* Si, Pd at a substitutional site, minimum-energy configuration at every charge state: HSE06 hybrid DFT (remark: the spin is unsure) relaxation volume (charge -1, Fermi level at the valence band top) -2.1 Å³, relaxation volume (charge -1, Fermi level at the conduction band bottom) 0.8 Å³, slope of the formation energy with tensile biaxial strain in the (001) plane (charge -1, Fermi level at the valence band top, minimum over orientations) -108 meV/%, slope of the formation energy with tensile biaxial strain in the (001) plane (charge -1, Fermi level at the valence band top, maximum over orientations) 78 meV/%, slope of the formation energy with tensile strain under uniaxial stress along [110] (charge -1, Fermi level at the valence band top, minimum over orientations) -102 meV/%, slope of the formation energy with tensile strain under uniaxial stress along [110] (charge -1, Fermi level at the valence band top, maximum over orientations) 37 meV/%
* the aqueous equilibrium [Co(H2O)6]³⁺ + H3SiO4⁻ ⇌ [Co(H3SiO4)(H2O)5]²⁺ + H2O, ligand, in any protonation state: silicate: ωB97M-V/SMD//B3LYP-D4 with no outer waters (remark: this method missed its lab check; the method's mean absolute error on like measurements is 8.1 log units) log10 of the binding constant at 25 °C 20.5, standard Gibbs energy of reaction at 25 °C -116.8 kJ/mol
* Gd-doped wurtzite Al0.83Sc0.17N with Gd on 8.33% of cation sites, fully relaxed, one Al36Sc8Gd4N48 SQS, uniform switching through the layered hexagonal (P6_3/mmc) structure: DFT (PBEsol) (remark: not checked against measurements) switching barrier 129.6 meV per formula unit, energy of the reversed state relative to the start, with the dopants left in place 3.3 meV per formula unit
* decomposition of surface-bound BOH to surface-bound OH and boron adatom on Mo(321): RPBE//rev-vdW-DF2 activation barrier from the adsorbed reactant 0.69 eV
* intermetallic RhAl (Pm-3m), freestanding nanowire (growth direction [111], diameter 1.55 nm), 74-atom Al37Rh37 repeat unit: RPBE on rescaled r²SCAN geometries (remark: this method missed its lab check on elements' work functions) work function 4.49 eV
* ligand-exchange pathway from BCl3 + SiH3N(CH3)2 to BCl2N(CH3)2 + SiH3Cl in the gas phase: ωB97X-D3(BJ) reaction entropy at 298 K and 1 bar -11.8 J/(mol K), zero-point contribution to the reaction enthalpy 4.5 kJ/mol
* intermetallic HfAl (Cmcm), Al vacancy defect: r²SCAN + dilute-defect thermodynamics (remark: not checked against measurements) effective formation energy at low temperature (stoichiometric crystal) 2.28 eV
* a-SiO2 with an OH site density of 4.1 sites/nm², reaction Mo(cht)(CO)3 → Mo(cht)(CO)2* + CO (Mo(cht)(CO)3 = tricarbonyl(cycloheptatriene)molybdenum), supercell area 1.45 nm², p_gas = 10 Pa: transition-state theory on optB88-vdW//r²SCAN+rVV10 (remark: r2SCAN+rVV10 missed its lab check on sticking probabilities; one patch of a glass that a learned potential made; the slab has a lower form) Arrhenius activation energy of the reaction from the adsorbed state (250 °C) 1.77 eV, log10 of the rate constant of the reaction from the adsorbed state in s⁻¹ (250 °C) -3.0, log10 of the reverse rate constant in s⁻¹ (250 °C) 10.2, log10 of the reaction probability per collision (250 °C) -9.9
* an extra Na atom in amorphous Al3O3N, charge +1, mean over cells' lowest sites: r2SCAN meta-GGA (remark: this method missed its lab check; a learned potential made the glass) distance from Na to its nearest atom 2.17 Å
* Ir (Fm-3m), vacancy-trapped boron, B coordinated by 5 Ir: r2SCAN meta-GGA Bader charge of B 0.46 e, Bader volume of B 6.8 Å³
* gas-phase abstraction pathway from TaBr5 + CH3 to TaBr4 + CH3Br: PBE0-D3(BJ)//ωB97X-D3(BJ) (remark: the same calculation in ωB97M-V missed its lab check on activation energies; strong spin-orbit coupling is left out) activation enthalpy at 298 K (from separated reactants, doublet path) 10.4 kJ/mol
* hydroxylated monoclinic HfO2(-111), with 2.3 terminal OH and 2.3 bridging OH per nm², band of the bend of OH bonded to two Hf (the higher in wavenumber of 2 such; 2 modes per cell) at the reacting site before the step O-H* + SiMe3(NMe2) → O-SiMe3* + HNMe2, 1.3 nm² cell: rev-vdW-DF2 (remark: not checked against measurements) infrared intensity (per cell, field normal to the surface) 1.4 km/mol
* ionizing collision of an electron with a free TaF3(NH2) molecule producing TaF2(NH2) + F⁺ + 2e: r²SCAN-D4//ωB97X-D3(BJ) (remark: not checked against measurements) thermochemical threshold energy at 0 K 23.55 eV
* am-InGaZnO4, O atom (bonded to 1 In, 1 Ga and 1 Zn; to 1 In, 1 Ga and 2 Zn without the defect; 2.66 Å from the defect) at an O vacancy holding one H (charge +1; as H on metal; the missing O was bonded to 1 In, 1 Ga and 1 Zn; nearest metals Ga at 1.7 Å, Zn at 2.1 Å, In at 2.3 Å, Zn at 2.8 Å and Zn at 3.0 Å): r2SCAN meta-GGA (remark: not checked against measurements; a learned potential made the glass; without the cell's charged background, about 0.2 eV higher per unit of positive charge; with the core hole its sign may differ) initial-state O 1s binding-energy shift (relative to its element's mean in the defect-free film) 0.16 eV, initial-state O 1s binding-energy shift (relative to the same atom without the defect) 0.33 eV
* free-standing (0001) film of 4 cation layers cut from hexagonal (P-3m1) La2O3, 2×2 slab supercell, top and bottom each binding 3 H2O per 53 Å² cell, (hkl) in the 3.9 × 3.9 × 6.1 Å setting: r²SCAN+rVV10 (remark: not checked against measurements; the film left that phase as it relaxed, and what it became depends on the search; the phase may yet survive in DFT) excess energy per surface area (mean of both faces, relative to the crystal and free H2O at 0 K) -0.439 J/m², energy relative to the bulk hexagonal (P-3m1) phase and free H2O at 0 K -182.8 meV per cation
* O-site N in amorphous Ga-Zn mixed oxide ([Ga]:[Zn] = 1:1), charge 0, with N bonded to Ga at 1.95 Å, Ga at 1.98 Å, Zn at 1.99 Å, Zn at 2.17 Å: r2SCAN meta-GGA (remark: a learned potential made the glass) Bader charge of that N -1.29 e